{"compound": "ordered CsPbCl1.5Br1.5", "space_group": "P-4m2, tetragonal", "method": "DFT-PBE", "a-axis length [Å]": 5.878, "unit cell dimension c [Å]": 11.73, "crystal density [g cm⁻³]": 4.204, "mean nearest-neighbor separation [Å]": 3.152, "shortest bond length from Cl to its first coordination sphere [Å]": 2.843, "longest Cl bond length in the first coordination shell [Å]": 2.939}